DFT results

compound; symmetry; case; functional; remark; spin-up minus spin-down p occupation in the atom's PAW sphere [electrons]
zircon-type HfSiO₄; -; substitutional nickel on the hafnium site (Ni_Hf), charge -1, spin 3/2, about Cs symmetry, nucleus: O with 1 Si at 1.62 Å, 1 Ni at 2.13 Å and 1 Hf at 2.21 Å, 2.13 Å from the atom with the most spin; HSE06 hybrid DFT; -; 0.047
monoclinic Ga₂O₃; -; calcium-vacancy pair (Ca_Ga–v_O), charge 0, spin 1/2, on the O site with 3 Ga at a mean 1.91 Å and the Ga site with 6 O at a mean 2.00 Å, about C1 symmetry, nucleus: O with 3 Ga at 1.86 to 1.92 Å, 3.5 Å from the atom with the most spin; HSE06 hybrid DFT; this charge is never the stable one; 0.009
w-AlN; -; titanium-zirconium pair (Ti_Al–Zr_Al), charge +1, spin 1/2, about Cs symmetry, nucleus: N with 3 Al at 1.88 to 1.93 Å, 1 Ti at 2.05 Å and 1 Zr at 2.87 Å, 2.05 Å from the atom with the most spin; HSE06 hybrid DFT; -; 0.009
m-HfO₂; -; aluminum-copper pair (Al_Hf–Cuᵢ), charge +1, spin 1/2, about C1 symmetry, nucleus: O with 1 Cu at 1.92 Å and 3 Hf at 2.12 to 2.18 Å, 1.92 Å from the atom with the most spin; HSE06 hybrid DFT; -; 0.063
wurtzite ZnO; P6₃mc; substitutional tellurium on the oxygen site (Te_O), charge +1, spin 1/2, about C1 symmetry, nucleus: O with 4 Zn at 1.94 to 2.00 Å, 3.21 Å from the atom with the most spin; HSE06 hybrid DFT; -; 0.051
alpha-Al₂O₃; -; gallium-copper pair (Ga_Al–Cuᵢ), charge +2, spin 1/2, about C1 symmetry, nucleus: O with 4 Al at 1.89 to 2.07 Å and 1 Cu at 2.04 Å, 2.04 Å from the atom with the most spin; HSE06 hybrid DFT; -; 0.013
hexagonal BN; -; oxygen-silicon pair (O_N–Si_B), at the measured lattice, charge +1, spin 1/2, about Cs symmetry, nucleus: N with 3 B at 1.45 to 1.46 Å, 2.91 Å from the atom with the most spin; HSE06 hybrid DFT; -; 0.062
tetragonal ZrSiO₄; I4₁/amd; substitutional phosphorus on the silicon site (P_Si), charge 0, spin 1/2, about Cs symmetry, nucleus: O with 1 P at 1.52 Å and 2 Zr at 2.28 to 2.31 Å, 2.28 Å from the atom with the most spin; HSE06 hybrid DFT; this charge is never the stable one; -0.002
wurtzite GaN; -; iron-fluorine pair (Fe_Ga–Fᵢ), charge -1, spin 5/2, about Cs symmetry, nucleus: N with 3 Ga at 1.94 to 1.95 Å and 1 Fe at 1.98 Å, 1.98 Å from the atom with the most spin; HSE06 hybrid DFT; -; 0.074
monoclinic ZrO2; P21/c; N on O's site next to Ta on Zr's site, charge +1, spin 1/2, on the O site with 3 Zr at a mean 2.09 Å, about C1 symmetry, nucleus: O with 1 Ta at 1.93 Å and 2 Zr at 2.17 to 2.24 Å, 2.67 Å from the atom with the most spin; HSE06 hybrid DFT; this charge is never the stable one; 0.050
alpha-quartz GeO₂; -; aluminum-fluorine pair (Al_Ge–F_O), charge +1, spin 1/2, about C1 symmetry, nucleus: O with 1 Al at 1.82 Å and 1 Ge at 1.84 Å, with the most spin; HSE06 hybrid DFT; HSE06, which gave the structure, may spread the hole too far; 0.652
rutile TiO2; P42/mnm; Ni on Ti's site, charge -2, spin 1, about D2h symmetry, nucleus: O with 2 Ti at 1.86 to 1.87 Å and 1 Ni at 2.05 Å, 2.05 Å from the atom with the most spin, mean of 4 alike; HSE06 hybrid DFT; -; 0.029